First-principles data

Calculations on ScSbTe3 in C2/m, no. 12 with r²SCAN+D3(BJ)-ATM (remark: doubtful: it includes the strain energy of another functional's geometry) yield a formation enthalpy of -0.67 eV atom⁻¹.

When MgSe (phase not stated) is measured, the formation enthalpy is -272.9 kJ/mol, or -1.414 eV/atom. With PBE+D4, we obtain for B4 magnesium selenide (remark: doubtful: it includes the strain energy of another functional's geometry) a formation enthalpy of -1.27 eV atom⁻¹.

Calculations on Al3Sn in C2/m, no. 12 with PET-OMAD-S (machine-learned potential) yield a formation enthalpy of 0.13 eV atom⁻¹.

Calculations on InGaAlSb3 in Cm, no. 8 (starting from monoclinic Cm structure 1) with MACE-MPA-0+D3(BJ) (machine-learned potential) yield a formation enthalpy of -0.07 eV atom⁻¹.